Simulation summary

| Compound | Space group | Case | lab value | Functional | Result |
|---|---|---|---|---|---|
| TaRuB(001) surface | Pmma | - | - | r²SCAN | surface energy 3.2 J/m² |
| La3TiO6 | Cmc21 | - | - | HSE | volume 16 Å³ per atom |
| m-HfO₂ | - | - | band gap = 5.7 eV (monoclinic) | PBE0 | theoretical band gap 6.5 eV |
| HfZrO(111) surface | P2₁/c | - | - | r²SCAN | work function 3.1 eV |
| Na₅Mn₂(CO₃)₂(PO₄)₂ | P1̄ | - | - | r²SCAN+U | energy of a vacancy of O in a face 4.89 eV |
| Ca₂₆MgO₂₇ | Fm3̄m | - | - | r²SCAN0 | volume 13 Å³ per atom |
| Hf₃GaC₂(101̄0) surface | P6₃/mmc | - | - | r²SCAN | surface energy 2.1 J/m² |
| ZrTaO₄ | P2₁/c | - | - | HSE | theoretical least direct gap 1.07 eV; density 7.55 g/cm³; energy above competing phases 119 meV/atom |
| Pb₂TeCl₂ | P3̄m1 | - | - | r²SCAN+rVV10 | bulk modulus 39 GPa |
| Sr₈CrHf₇N₁₆ | C2/m | - | - | r²SCANh | magnetic moment 0.1 μB per atom |
| HfNi₆Si₄(022̄1) surface | R3̄m | - | - | r²SCAN | adsorption energy of whole NH3 in r2SCAN -1.50 eV |
| Y₃InO₆ | R3̄ | - | - | r²SCAN | density 5.48 g/cm³; energy above competing phases 9 meV/atom; cohesive energy 6.54 eV/atom |
| Hf₃C₂Sb | P6₃/mmc | - | - | r²SCAN | formation energy -0.9 eV per atom |
| Ni₂₀B₈Cl | P1̄ | spin polarisation off | - | r²SCAN | volume 10 Å³ per atom |
| Ti₁₅TaS₃₂(022̄1) surface | R3̄m | - | - | r²SCAN | work function 4.2 eV |
| CoIr₂ | Immm | Mo at infinite dilution | - | r²SCAN | heat of solution of Mo -0.84 eV; heat of solution of Mo at saturation 0.61 eV; change of volume by one atom of Mo 0.8 Å³ |